Computed values

Task: estimate the r2SCAN result for an In atom (with a share of the trapped electrons; neighbours O at 2.13, 2.15, 2.19, 2.22 and 2.46 Å; nearest metal Ga at 2.62 Å; 3.14 Å from the defect) at interstitial H (charge -1; as a hydroxyl; nearest metals Ga at 2.4 Å, Zn at 2.5 Å, In at 2.5 Å, Zn at 3.0 Å and In at 3.0 Å) in amorphous InGaZnO4 of low density (4.75 g/cm³) (remark: such values missed their lab check, which had only other elements; a learned potential made the glass; it may ionize in a larger cell; metals trap two of the electrons, and in HSE06 such forms are almost never as stable as charge +1).
Answer: ¹¹⁵In quadrupole coupling C_Q (eQV_zz/h) -145 MHz and η (EFG) 0.72